ScIn2AlN4 (P4mm) by MS2 -> conduction-band effective mass 0.14 mₑ
vacancy-ordered double perovskite Cs2PtCl6 (#225), [111] axis strained uniaxially by +1% by DFT (PBEsol) -> conduction-band effective mass 0.84 mₑ
ordered PbHf0.5Zr0.5O3 (#160), at p = 6 GPa by rev-vdW-DF2 -> conduction-band effective mass 0.32 mₑ
AgBi2S3Br (P21/m), +2.4% uniaxial strain along [100], other dimensions held by MS2 -> conduction-band effective mass 0.29 mₑ
cubic pyrochlore Pb2Nb2O7, biaxial ε_∥ = -2.4%, (001) plane by DFT (PBEsol) -> conduction-band effective mass 0.88 mₑ
B1 LiBr by DFT (r2SCAN) -> conduction-band effective mass 0.37 mₑ
ordered Sn0.75Si0.25O2 (#10) by DFT (r2SCAN) -> conduction-band effective mass 0.25 mₑ
Pb2SbBr (#156) by DFT (PBE) -> conduction-band effective mass 0.38 mₑ
GePH6F, 2D sheet by TPSS -> conduction-band effective mass 0.63 mₑ
ordered Ge0.25Si0.75O2 (#10) by DFT (PBEsol) -> conduction-band effective mass 0.46 mₑ
Ga3TeSeS, 2D sheet, in-plane strain: +3%, biaxial by DFT (PBE) -> conduction-band effective mass 0.17 mₑ
10H-ZnS (#186) by GLLB-SC -> conduction-band effective mass 0.20 mₑ; vs experiment: ZnS (phase not stated): electron mass = 0.28 m_e (at Γ)
GeSi2C3 (#186), (11-20)-plane biaxial strain: -2.4%, cell clamped out of plane by DFT (PBE) -> conduction-band effective mass 0.41 mₑ
PAsO4 (Cmcm) by r2SCAN+D3(BJ)-ATM -> conduction-band effective mass 0.58 mₑ
ZrSn3C4 (#215) by DFT (r2SCAN) (remark: doubtful: the result may have an error that comes from the set-up or the analysis) -> conduction-band effective mass 0.46 mₑ
β-Zr2N2S, applied [1-100]–[11-20] shear of +2.25% by DFT (PBEsol) -> conduction-band effective mass 0.42 mₑ
PbMg5S3Se3 (#8), at p = 4 GPa by DFT (r2SCAN) -> conduction-band effective mass 0.88 mₑ
WMoS3Se (P3m1), +2% biaxial strain in the (0001) plane by r2SCAN+D3(BJ)-ATM -> conduction-band effective mass 0.40 mₑ
CaSnCl4 (#129), at p = 1 GPa by rev-vdW-DF2 -> conduction-band effective mass 0.59 mₑ
K3Sb2Cl9 (P321) by optB88-vdW -> conduction-band effective mass 0.97 mₑ
MgHf2O5 (#63), [001] axis strained uniaxially by +0.75% by DFT (PBE) -> conduction-band effective mass 0.48 mₑ
Be2MgZn2O5 (#8), biaxial ε_∥ = -1.5%, (001) plane by DFT (PBEsol) -> conduction-band effective mass 0.35 mₑ
TiWO5 (#5) by DFT (r2SCAN) (remark: doubtful) -> conduction-band effective mass 2.13 mₑ
Ba3Pb3Nb4S16 (#12) by DFT (PBEsol) -> conduction-band effective mass 0.83 mₑ